Simulation summary

When S on O's site next to Sn on Si's site in α-quartz SiO2 (P3221) (charge +1, spin 1/2, about C1 symmetry, nucleus: Sn with 3 O at 1.88 to 1.91 Å and 1 S at 2.45 Å, part of the defect, 2.45 Å from the atom with the most spin) is calculated with HSE (remark: the isotropic part lacks core polarization), the smallest-magnitude principal value of the ¹¹⁹Sn hyperfine tensor is 159 MHz, the principal ¹¹⁹Sn hyperfine coupling constant of intermediate magnitude is 162 MHz and the A(¹¹⁹Sn) principal value (largest in magnitude) is 191 MHz. We ran HSE on Mn substituting for Sn (Mn_Sn) in rutile SnO2 (P42/mnm) (charge 0, spin 3/2, about D2h symmetry, nucleus: Sn with 6 O at 2.05 to 2.08 Å, 3.15 Å from the atom with the most spin, mean of 2 alike) (remark: the isotropic part lacks core polarization) and found that its smallest-magnitude principal value of the ¹¹⁹Sn hyperfine tensor is -94.0 MHz, its principal ¹¹⁹Sn hyperfine coupling constant of intermediate magnitude is -94.9 MHz and its A(¹¹⁹Sn) principal value (largest in magnitude) is -104 MHz.